DFT results

PbTiSr<sub>2</sub>O<sub>6</sub> (P4/mmm, tetragonal); MS2; hole mass (harmonic mean over directions) 1.256 m_e
CuPt-ordered Ga<sub>2</sub>PAs; MS2; volume 21.2 Å³/atom
GaP (P6<sub>3</sub>/mmc, hexagonal); AM05 (remark: doubtful: it includes the strain energy of another functional's geometry); energy relative to the R-3m structure 264.7 meV/atom
rocksalt SnSe, under biaxial strain of +2.4% in the (110) plane, other dimensions fixed; rSCAN; energy relative to the unstrained cell 11.54 meV/atom; mean in-plane stress, positive in tension 2.733 GPa
BiSbS3, sheet, +3% biaxial strain in its plane; PBEsol+D3(BJ) (remark: doubtful); ionization energy 6.11 eV
TiZrSi<sub>2</sub> (P2/m, monoclinic), with the lattice vectors of ZrTiGe<sub>2</sub>; optB86b-vdW; density of states within about 0.2 eV of the Fermi level 0.605 states/eV per atom
YSi<sub>2</sub>NbO<sub>8</sub> (I-4m2, tetragonal); GGA-PBE; elastic constant C13 125.6 GPa; elastic constant C33 442.4 GPa; elastic constant C44 85.01 GPa; Poisson's ratio (Hill average) 0.297; longitudinal speed of sound in a polycrystal 8.332 km/s; transverse speed of sound in a polycrystal 4.480 km/s
Ni2AlAs (Pmn21); MACE-MPA-0 (machine-learned potential) (remark: without LO-TO splitting); highest zone-center phonon frequency 313 cm-1